Simulation summary

| formula | space group | functional | result |
|---|---|---|---|
| ordered ZnS$_{0.25}$Se$_{0.75}$ | R3m | r2SCAN | calculated smallest valence-to-conduction band gap at the same k-point 1.911 eV |
| Cd$_{6}$S$_{2}$Te$_{3}$Se | P1 | Stillinger-Weber (force field) | softest optical mode frequency at q = 0 (negative if unstable) 64.32 cm⁻¹ |